Calculated properties

r2SCAN ΔSCF predicts that an Al antisite on the N site ($\mathrm{Al_{N}}$) in aluminum nitride (charge +2, atom: Al with 4 N at 1.84 to 2.06 Å and 1 Al at 2.61 Å, 4.0 Å from the defect) (remark: such values missed their lab check, which had only other elements) has a core-level Al 2p binding-energy shift (relative to the perfect crystal) of 1.49 eV, an initial-state part of the Al 2p shift (relative to the perfect crystal) of 1.55 eV and a final-state (screening) part of the Al 2p shift (relative to the perfect crystal) of -0.06 eV.

r2SCAN ΔSCF gives P on O's site in alpha-Al2O3 (R-3c) (charge -1, atom: Al with 5 O at 1.81 to 2.16 Å and 1 P at 2.09 Å, 2.1 Å from the defect) (remark: such values missed their lab check, which had only other elements) a core-level Al 2p binding-energy shift (relative to the perfect crystal) of -1.57 eV, an initial-state part of the Al 2p shift (relative to the perfect crystal) of -1.21 eV and a final-state (screening) part of the Al 2p shift (relative to the perfect crystal) of -0.36 eV.